Calculated properties

Formula  Functional  Lattice parameter along the a axis [angstrom]  ρ [g cm⁻³]  Mean NN distance [angstrom]  Mean bond length at the Bi site for 4-fold coordination [angstrom]
zinc-blende gallium bismuthide  DFT (r2SCAN)  6.354  7.215  2.752  2.752